Calculated properties

Al3SiY2 (#25), (110) facet / r²SCAN / work function Φ: 4.0 eV
CaIn2Pd (#63), (170) facet / r²SCAN / E_surf: 0.8 J/m²
iron(III) vanadate (#63), neutral O vacancy defect (Va_O), under oxygen-rich conditions / r²SCAN / E_form: 4.1 eV
Cr2O7Si2 (#12) / r²SCAN / theoretical density: 3.93 g/cm3 / energy above the convex hull of competing phases: 95 meV per atom / cohesive energy per atom: 5.95 eV per atom
Ag2Au2Zn (C2/m) / r²SCAN / mean atomic volume: 17 Å3/atom
potassium metaborate (#167) / HSE / calculated minimum vertical gap between the valence and conduction bands: 6.13 eV
sodium chromate(VI) (#63) / r²SCAN / compression modulus: 45 GPa
O6SrTeV (#163) / r²SCAN / highest magnetic moment on any atom: 0.77 μ_B / μ_0M_s: 0.00 T / energy change from FM to the most stable non-FM ordering: -7 meV per magnetic atom
Ge4Ni7 (#44) / r²SCAN / formation energy from the elements: -0.2 eV per atom
Ca3Cs4H10 (#139) / r²SCAN / formation energy from the elements: -0.5 eV per atom
In2TiO5 (Pnma), Nd on Ti's site / the study of a defect (r2SCAN, against HSE06's band edges) / energy of formation of the defect with the Fermi energy at the gap centre, in the growth limit that favours it: 4.35 eV
BaHf7O16Pd (#1) / r2SCAN0 (remark: the magnetic order is undecided) / net magnetization: 0.1 μB per atom
Sn3TeS2 (P-3m1) / rev-vdW-DF2 / mean atomic volume: 27 Å3/atom
titanium(IV) oxysulfate (#15), (111) facet / r²SCAN (remark: perhaps lowered by a distortion) / E_surf: 0.7 J/m²
Ga20O48Sc11Tc (#22), spin polarisation off / r²SCAN / mean atomic volume: 11 Å3/atom
wurtzite boron monophosphide, face: (1 1 0) / a search for surface states (r2SCAN) / calculated part of the energy gap Eg taken up by surface states: 0.57 eV / calculated extent of occupied surface states into the band gap: 0.00 eV / calculated in-gap extent of unoccupied surface states below the bulk CBM: 0.57 eV
AsInTe3 (#12) / HSE / calculated minimum vertical gap between the valence and conduction bands: 1.18 eV / calculated fundamental gap including spin–orbit effects: 0.79 eV
Nb2PtZr2 (#139) / r²SCAN / elongation of the equilibrium crystal shape: 1 / flatness of the Wulff polyhedron: 1.06 / surface energy weighted by Wulff facet area fractions: 1.95 J/m² / formation energy at a particle size of 5 nm: -0.193 eV per atom / sphericity Ψ of the equilibrium particle shape: 0.96
Se4SnSr2 (#40), neutral Se vacancy defect (VSe) / r²SCAN / change in net magnetic moment per vacancy: 0.00 μ_B
Cu19Sn16 (#1), (11-1) facet / r²SCAN / E_surf: 0.8 J/m²
ZrZn (Pm-3m) / r²SCAN / compression modulus: 115 GPa
Ga2NV3 (#213) / r2SCAN+rVV10 / shear modulus: 126 GPa / Young modulus: 317 GPa
Zn3(AsO4)2 (P21/c) / r2SCAN+rVV10 / depth of the hole polaron level: 1.60 eV / energy gain upon hole self-trapping: 0.62 eV
CoCuZr (#74), (103) facet / r²SCAN / E_surf: 2.0 J/m²